First-principles data

[PBEsol+DMFT] BaNi2Ga5 in Immm: largest local d moment surviving at long times in the paramagnet = 0.019 μ_B, maximum equal-time d-shell moment = 0.971 μ_B, quasiparticle mass renormalisation = 1.084
[PBEsol+DMFT] NbV2P in Cmcm, under biaxial strain of -3% in the (001) plane: largest local d moment surviving at long times in the paramagnet = 0.140 μ_B, maximum equal-time d-shell moment = 1.828 μ_B, quasiparticle mass renormalisation = 1.210
[PBEsol+DMFT] Ir3Co5 in Pmm2: largest local d moment surviving at long times in the paramagnet = 0.910 μ_B, maximum equal-time d-shell moment = 1.668 μ_B, quasiparticle mass renormalisation = 1.835
[PBEsol+DMFT] CoPtNi4 in Pm: largest local d moment surviving at long times in the paramagnet = 1.276 μ_B, maximum equal-time d-shell moment = 1.766 μ_B, quasiparticle mass renormalisation = 2.528
[PBEsol+DMFT] CrMg6 in Fm-3m (remark: not the ground state): largest local d moment surviving at long times in the paramagnet = 3.815 μ_B, maximum equal-time d-shell moment = 3.935 μ_B
[PBEsol+DMFT] MnRhPdGa in F-43m: largest local d moment surviving at long times in the paramagnet = 3.945 μ_B, maximum equal-time d-shell moment = 4.043 μ_B
[PBEsol+DMFT] Rh3Sn4 in R-3m: largest local d moment surviving at long times in the paramagnet = 0.124 μ_B, maximum equal-time d-shell moment = 1.127 μ_B, quasiparticle mass renormalisation = 1.083
[PBEsol+DMFT] NiGe3S4 in Pmmm: largest local d moment surviving at long times in the paramagnet = 0.576 μ_B, maximum equal-time d-shell moment = 1.067 μ_B, quasiparticle mass renormalisation = 2.036
[PBEsol+DMFT] Zr3CrSe6 in R-3: largest local d moment surviving at long times in the paramagnet = 4.413 μ_B, maximum equal-time d-shell moment = 4.487 μ_B
[PBEsol+DMFT] TaRh in P4/mmm: largest local d moment surviving at long times in the paramagnet = 0.000 μ_B, maximum equal-time d-shell moment = 1.251 μ_B, quasiparticle mass renormalisation = 1.033
[PBEsol+DMFT] CoPdAu2Sn4 in C2/m, under biaxial strain of -1.6% in the (100) plane: largest local d moment surviving at long times in the paramagnet = 0.288 μ_B, maximum equal-time d-shell moment = 1.375 μ_B, quasiparticle mass renormalisation = 1.234
[PBEsol+DMFT] WVTe4 in Cmm2: largest local d moment surviving at long times in the paramagnet = 0.514 μ_B, maximum equal-time d-shell moment = 1.959 μ_B, quasiparticle mass renormalisation = 1.320
[PBEsol+DMFT] BaRuPtO6 in P-31c: largest local d moment surviving at long times in the paramagnet = 1.616 μ_B, maximum equal-time d-shell moment = 2.191 μ_B
[PBEsol+DMFT] Mn2Pd5Si in Pbam, cell parameters taken from Mn2Ni5Si: largest local d moment surviving at long times in the paramagnet = 3.694 μ_B, maximum equal-time d-shell moment = 3.812 μ_B
[PBEsol+DMFT] MnFe3Si4 in R3: largest local d moment surviving at long times in the paramagnet = 0.547 μ_B, maximum equal-time d-shell moment = 1.878 μ_B, quasiparticle mass renormalisation = 1.492
[PBEsol+DMFT] Mn2Cr3GaS8 in R-3m (remark: not the ground state): largest local d moment surviving at long times in the paramagnet = 4.366 μ_B, maximum equal-time d-shell moment = 4.427 μ_B
[PBEsol+DMFT] Pb2RuTaO6 in P4/mmm, under biaxial strain of -2% in the (110) plane: largest local d moment surviving at long times in the paramagnet = 0.540 μ_B, maximum equal-time d-shell moment = 1.353 μ_B, quasiparticle mass renormalisation = 1.808
[PBEsol+DMFT] GdMn2Si2 in I4/mmm, (001)-plane biaxial strain: +1.6%, cell clamped out of plane: largest local d moment surviving at long times in the paramagnet = 1.939 μ_B, maximum equal-time d-shell moment = 2.620 μ_B
[PBEsol+DMFT] Hf4CrN4 in I4/m: largest local d moment surviving at long times in the paramagnet = 0.868 μ_B, maximum equal-time d-shell moment = 2.165 μ_B, quasiparticle mass renormalisation = 1.769
[PBEsol+DMFT] inverse Heusler Fe2CoGe, -1% axial strain in the [001] direction: largest local d moment surviving at long times in the paramagnet = 2.443 μ_B, maximum equal-time d-shell moment = 2.673 μ_B
[PBEsol+DMFT] CrPt4NiP in P4/mmm: largest local d moment surviving at long times in the paramagnet = 3.599 μ_B, maximum equal-time d-shell moment = 3.818 μ_B
[PBEsol+DMFT] PtNi2 in P-3m1, on the lattice of CoNi2: largest local d moment surviving at long times in the paramagnet = 0.263 μ_B, maximum equal-time d-shell moment = 1.017 μ_B, quasiparticle mass renormalisation = 1.785
[PBEsol+DMFT] Co4Ni in Immm: largest local d moment surviving at long times in the paramagnet = 0.799 μ_B, maximum equal-time d-shell moment = 1.617 μ_B, quasiparticle mass renormalisation = 2.179
[PBEsol+DMFT] Ta2MnCuPt12 in I4/mmm: largest local d moment surviving at long times in the paramagnet = 4.053 μ_B, maximum equal-time d-shell moment = 4.137 μ_B